Crystal	Space group	experimental value	Functional	Theoretical Eg [eV]
PbCsI2Br	I4/mcm	-	hybrid DFT (HSE06)	2.1
double perovskite CrAgCs2Br6	-	-	hybrid DFT (HSE06)	2.1
AuRbCs2F6	Fm-3m	-	DFT (r2SCAN)	1.7
K4YPu3O12	I4/mmm	-	DFT (r2SCAN)	0.6
RhNiRbCl6	P312	-	hybrid DFT (HSE06)	3.6
C2H8N2S2Zn2	Pbca	-	hybrid DFT (HSE06)	4.5
TcZrBa2O6	Fm-3m	-	hybrid DFT (HSE06)	2.2
TlK2F5	Pnma	-	DFT (r2SCAN)	3.9
KCdCo2Cl8	P-1	-	hybrid DFT (HSE06)	0.3
SnCaBa2S4	P2/m	-	hybrid DFT (HSE06)	2.1
Cs2Li2NpTe4	C2/m	-	r²SCAN+rVV10	0.9
SrAsO3	Cm	-	DFT (r2SCAN)	3.6
Pt2FeK2O6	C2/m	-	hybrid DFT (HSE06)	1.7
CaZn2As2	P-3m1	-	hybrid DFT (HSE06)	1.3
RnF4	P21/c	-	r²SCAN+rVV10	3.3
C24H36N2O6	P-1	-	r²SCAN+rVV10	3.0
PbCo2H3P3O9	Cm	-	hybrid DFT (HSE06)	4.5
SrTl2Se2	R-3m	-	hybrid DFT (HSE06)	1.8
TiSrGe2O7	C2	-	hybrid DFT (HSE06)	4.8
Zr2UF12	C2/m	-	r²SCAN+U	2.0
CmHBr2	P6_3/mmc	-	hybrid DFT (HSE06)	4.5
cadmium oxide	R3m	CdO (Fm-3m): optical gap = 2.5 eV	hybrid DFT (HSE06)	1.1
Mn2SiP4O14	C2/c	-	hybrid DFT (HSE06)	5.5
LaSbO2Se	Cmcm	-	DFT (r2SCAN)	2.7
SnPtRhSc	I-4m2	-	hybrid DFT (HSE06)	0.0
Ca12Ag6In	Im-3	-	DFT (r2SCAN)	0.0
tetragonal potassium manganese fluoride	I4/mcm	-	hybrid DFT (HSE06)	5.2
C21H14F2OS	P2_1	-	hybrid DFT (HSE06)	3.4
zirconium molybdate phosphate	Pbcn	-	hybrid DFT (HSE06)	4.7
In3Pt3Sr	P6_3/m	-	DFT (r2SCAN)	0.0
NbCuNa2S4	P-42m	-	hybrid DFT (HSE06)	3.0
La2BaF8	P4/mmm	-	hybrid DFT (HSE06)	8.8